- GaB4As5 (I-4), (120) surface: r2SCAN+rVV10 VBM depth below vacuum 5.29 eV